Simulation summary

extra Li atom in amorphous sp²-bonded BN, EF = (E_VBM + E_CBM)/2; DD-PBE0 on r2SCAN geometries (remark: not checked against measurements; the glass is a bond-switching model); lowest-energy charge state: 1 e
isolated Mn atom on defective free-standing ML 1H-WSe₂ (one V_Se, upper Se sublayer), adsorbed from below; r2SCAN+rVV10 (remark: this method missed its lab check); z coordinate relative to the sheet's mid-plane: -3.41 Å
gas-phase dissociation Nb(NtBu)Cl3⁺ → Nb(NtBu)Cl2 + Cl⁺; ωB97M-V//ωB97X-D3(BJ) (remark: not checked against measurements); ΔE_diss(0 K): 8.12 eV
BPSG with an atomic ratio B:P:Si = 3:2:14 (modeled as Si₂₈B₆P₄O₇₅), one Xe atom, at the diffusion bottleneck of one model cell, within a ring of 7 silicon, 1 boron and 8 oxygen atoms, centred 1.62 Å from the nearest atom of the undistorted glass, with a closest contact of 2.68 Å between Xe and B; r2SCAN on r2SCAN+rVV10 geometries (remark: not checked against measurements; the glass is a bond-switching model); gas permeation barrier, taken as the maximum insertion energy along the easiest path through the glass with respect to the free gas: 3.37 eV; energy barrier for diffusion along the easiest path through the glass (highest point minus lowest-energy site): 3.27 eV
SOCl₂ adsorbate on a bare silicon (100) substrate, p(2×2) buckled-dimer surface, coverage 0.85 × 10¹⁴ cm⁻², molecular state; RPBE-D3//r2SCAN+rVV10 (remark: the same calculation in r2SCAN+rVV10 missed its lab check; at best metastable, as a reacted form is lower in r2SCAN+rVV10; a bond of the surface opens); Ead (negative values indicate attraction to the surface): -1.95 eV
TiO₂ glass, reaction Ti-O + H2O → Ti-OH + H-O of one molecule with one Ti-O bond, single typical site: bond length 1.92 Å, Ti under attack with 6 O neighbors, departing O with 3 Ti neighbors and angles to the bond of 97° and 155°; r2SCAN on r2SCAN+rVV10 geometries (remark: barely checked against measurements; a learned potential made the glass; other bonds change too; probably about 0.2 eV too low, to judge by coupled cluster on molecules; the search is unsure in glasses with a metal; the attacked bond doesn't fully break; a higher saddle may lie on the way); ΔE‡ (relative to the separated gas molecule and glass): 1.22 eV; activation energy Ea from the lowest-energy pre-reaction state at the bond: 0.59 eV
a free-standing (011) film of 8 cation layers cut from polar orthorhombic (Pca21) ZrO2, polar axis c, with 1 HCl taken up on each face per 38 Å² cell; PBEsol on r2SCAN+rVV10 geometries (remark: not checked against measurements; it may have no barrier to the lower form; sensitive to the arrangement of H; only metastable); E_vac(P+ face) − E_vac(P− face): -1.65 eV
clean tungsten (110) surface, reaction WCl5 → WCl4* + Cl* at a full inhibitor layer of (dimethylamino)trimethylsilane (bound by SiMe3(NMe2) → SiC5H14N* + ½ H2; 2.0 per nm²), in-plane cell area 1.48 nm², pressure of the gas 10 Pa; transition-state theory on optB88-vdW//r2SCAN+rVV10 (remark: not checked against measurements; from a constrained structure, not a true saddle; other bonds change too; the inhibitors move aside, over an unknown barrier; with estimated vibrations); log10(k_rev/s⁻¹) at 400 °C: 10.1
wurtzite Al0.67Sc0.33N with O on 6.25% of the anion sites and compensating vacancies on 2.08% of the cation sites, stress-free, one quasi-random Al31Sc16N45O3 cell, single domain; LDA (remark: not checked against measurements); C11: 295 GPa; C12: 153 GPa; C13: 131 GPa; C33: 183 GPa; C44: 97 GPa
baddeleyite-type HfO₂, substitutional Cu on the Hf site (Cu_Hf), charge +1, spin 1, about C1 symmetry, nucleus: O with 3 Hf at 2.03 to 2.17 Å, 2.82 Å from the atom with the most spin; HSE (remark: a lower, rearranged state exists; the ground state is unsure); spin-up minus spin-down p occupation in the atom's PAW sphere: 0.025 electrons
Mo–Br bond cleavage in adsorbed MoBr, leaving Mo* and Br*, on Mo₃Si(110) with Si termination; r2SCAN+rVV10//rev-vdW-DF2 (remark: the same calculation in rev-vdW-DF2 missed its lab check); forward activation barrier from the adsorbed reactant: 0.96 eV
isolated system of one neutral neon atom and one neutral phosphorus atom, lowest unrestricted SCF solution located; scalar-relativistic r2SCAN; ⟨S²⟩ value at R = 1.4 Å: 0.76; ⟨S²⟩ value at R = 1.5 Å: 0.76; ⟨S²⟩ value at R = 1.6 Å: 0.76; ⟨S²⟩ value at R = 1.8 Å: 3.75; ⟨S²⟩ value at R = 2 Å: 3.75; ⟨S²⟩ value at R = 2.2 Å: 3.75
wurtzite Al₀.₆₇Sc₀.₃₃N(0001) thin-film capacitor with its top and bottom Pt(111) electrodes shorted together, thickness 8 cation planes, cation-ordered alloy (zigzag chains of the less abundant cation), fcc-Pt strained in plane to the ferroelectric, atomically sharp interfaces, monodomain; PBEsol on r2SCAN+rVV10 geometries (remark: the same calculation in HSE06 missed its lab check); φBn at the interface where P points from the electrode into the film: 1.55 eV; electron barrier height for polarization directed toward the interface: 1.88 eV; hole injection barrier at the electrode from which the polarization points away: 1.31 eV; p-type SBH (polarization into the interface): 0.97 eV
Rh/Rh(111), single adatom at a B-type step with alternating Rh and W edge atoms; transition-state theory on RPBE with PBEsol's prefactor (remark: the same calculation in r2SCAN+rVV10 missed its lab check on barriers; the added element's arrangement is assumed); ledge-diffusion hop rate per path along the step bottom at 25 °C: 4.9e-06 s⁻¹; ledge-diffusion hop rate per path along the step bottom at 100 °C: 0.017 s⁻¹; ledge-diffusion hop rate per path along the step bottom at 250 °C: 190 s⁻¹; ledge-diffusion hop rate per path along the step bottom at 400 °C: 33000 s⁻¹
O₃W [P2₁/c], substitutional F on the O site (F_O), occupying 4e with 2 W neighbours at an average 1.91 Å; DD-RSH-CAM (remark: a less sure level; this method missed its lab check); E(1+/0) - E_VBM: 3.34 eV; E_CBM - E(1+/0): 0.53 eV
polar orthorhombic (Pca21) HfO2 with Mg on 3.12% of the cation sites and compensating vacancies on 1.56% of the O sites, (001) film at 0% biaxial strain, one quasi-random Hf31MgO63 cell, uniform polarization reversal with the polar and spacer layers swapping roles; r2SCAN+rVV10; volume per cation at the transition state: 33.39 Å3; theoretical Eg (at the transition state): 4.0 eV
reaction FeCl₂(CO)₃(g) + e⁻ → FeCl(CO)₃⁻(g) + Cl(g); r2SCAN-D4//ωB97X-D3(BJ) (remark: not checked against measurements; a ground state's spin is unsure); thermochemical threshold Eth(0 K): -1.05 eV
gaseous La(tBu)Cl2⁺, doublet, rearranged, cation of: (tert-butyl)dichlorolanthanum; ωB97X-D3(BJ); ZPE correction: 3.284 eV
Si3Ge (P-4m2) with Al on 1.56% of the Ge sites (1.9×10²⁰ cm⁻³), ordered alloy, periodic array of neutral dopants, at the undoped r2SCAN lattice, no spin-orbit coupling; LAK on r2SCAN geometries (remark: not checked against measurements); Fermi velocity relative to that of the undoped band, corrected for supercell zone folding: 0.97; Fermi-surface spectral weight of the unfolded band: 81 %; Al-projected weight of the band at EF: 1.9 %; projected weight of the undoped band on the atom to be replaced, at the Fermi surface: 0.5 %
Pd6/Ta(110), most favorable adsorption geometry found, cluster unreacted with the surface; GGA-PBEsol (remark: the same calculation in r2SCAN+rVV10 missed its lab check); energy per atom to break the cluster up completely into isolated adatoms on the surface: 0.03 eV; adatom detachment energy (one atom, final state an isolated adatom): -0.21 eV; formation energy per atom with respect to bulk metal: -0.96 eV; Eb = (E_slab + n E_atom − E_cluster/slab)/n: 5.40 eV; energy required to break up into separate 4- and 2-atom clusters on the surface: -0.13 eV; energy required to break up into separate 3- and 3-atom clusters on the surface: -0.11 eV
amorphous In-Ga-O with In:Ga = 3:1, Ga atom (bonded to 4 O; 2.88 Å from the defect) at interstitial H (charge -1; as a hydroxyl; nearest metals In at 2.4 Å, In at 2.5 Å, In at 2.6 Å, Ga at 2.9 Å and In at 2.9 Å); LAK on r2SCAN geometries (remark: such values missed their lab check; a learned potential made the glass; it may ionize in a larger cell; metals trap two of the electrons, and in HSE06 such forms are almost never as stable as charge +1); ⁷¹Ga quadrupole coupling constant (C_Q): -16.0 MHz
the reaction N2H4* → NH2NH* + H* on Mo(110) precovered with 7.1 NH per nm², 1.12 nm² cell; harmonic transition-state theory on optB88-vdW//rev-vdW-DF2 (remark: the same calculation in rev-vdW-DF2 missed its lab check on clean surfaces' barriers; the layer rearranges into a lower form than its reference; the layer has a lower arrangement that the search missed; the layer rearranges into a higher form than its reference, and a lower one may exist; the search may have missed a lower arrangement of the layer); log₁₀(k_−1/s⁻¹), reverse step, per site with θ = 1 for each reacting adsorbate, T = 300 °C: -2.5
the gas-phase dissociative ionization e⁻ + BMe2(SiCl3) → BMe(SiCl3) + CH3⁺ + 2 e⁻; PBE0-D3(BJ)//ωB97X-D3(BJ) (remark: not checked against measurements); thermochemical threshold Eth(0 K): 14.25 eV
gas-phase reaction ReO3(NEt2) → ReO3 + NEt2; r2SCAN-D4//PBE0-D3(BJ) (remark: not checked against measurements); DH_298 (bond dissociation enthalpy): 349.6 kJ mol⁻¹